Pu₂Ni₂Sn (space group P4/mbm) by TASK (remark: not the ground state) → DOS near EF (about ±0.4 eV) 1.794 states/eV per atom, near-EF spin polarization 79.62 %, largest atomic spin magnetic moment 5.479 μ_B
CaV₂O₆ (space group C2/c), (001) facet, 5.6 Å slab by CHGNet 0.3.0 (machine-learned potential) → specific surface energy 0.34 J/m^2
La₆CuSe₅ (space group C2/m), (010) facet, 12.7 Å slab by HSEsol → work function Φ 2.62 eV
B2 NiAl (space group Pm-3m), Ir-on-Ni substitution, 1 out of 16 by HSE06 hybrid DFT → ΔE_sub -0.80 eV
ZrMo₃S₈ (space group Imm2), Cl-on-S substitution (site 2 of 4), 1 out of 16 by rVV10 → DOS near EF (about ±0.4 eV) 0.281 states/eV per atom
RbNbCl₆ (space group R-3m), (11-20) facet, 4.8 Å slab by HSE06 hybrid DFT → ionisation energy 8.38 eV
PbSnS2 (space group C2/m), (010) surface, 4.1 Å film by r2SCAN meta-GGA → mean nearest-neighbour distance 2.648 Å, z_max − z_min of the slab's atomic positions 2.212 Å, smallest interatomic separation 2.601 Å
Rh₃Sn (space group Pm-3m), (111) facet, 6.8 Å slab by WC → DOS near EF (about ±0.2 eV) 1.092 states/eV per atom
BaSr₂Mg₂In₂ (space group R-3m) by PET-MAD-S 1.6 (machine-learned potential) → lowest optical phonon frequency at Γ (imaginary shown as negative) 53.92 1/cm
BaP₁₀ (space group Cmc2₁), Pb-on-P substitution (site 6 of 8), 1 out of 60 by r2SCAN meta-GGA → a-axis length 6.526 Å, cell length b 12.93 Å, c-axis lattice parameter 12.10 Å, mean dopant-site bond length (CN = 3) 2.692 Å, lattice volume change on a per-atom basis 1.037 %
Rb₂MgHF₃ (space group Immm), (100) facet, 4.0 Å slab by r2SCAN meta-GGA → ionisation energy 4.60 eV
Y2IrPt3Al4 (space group P-4m2), Ta substituting for Y, 1 in 8 by r2SCAN+D3(BJ) → ΔE_sub 3.46 eV
Pt₅PdNi₆ (space group Immm) by EAM (force field) → Voigt–Reuss–Hill shear modulus 56.76 GPa, VRH Young's modulus 156.3 GPa, νH 0.376, polycrystalline longitudinal sound velocity 4.273 km s⁻¹, aggregate shear-wave velocity VS 1.903 km s⁻¹, Debye temperature ΘD from the average sound velocity 274.3 K
Li₂O (space group P4₂/mnm), (001) facet, 18.4 Å slab by r2SCAN meta-GGA → ionisation energy 5.06 eV
MgMn2SnO6 (space group R3) by revPBE0 → calculated largest gap near EF 2.717 eV, calculated ε(lowest unoccupied) − ε(highest occupied) 2.717 eV, largest atomic spin magnetic moment 4.542 μ_B
Ti4GaC2As (space group P-6m2) by r2SCAN meta-GGA → DOS near EF (about ±0.4 eV) 0.470 states/eV per atom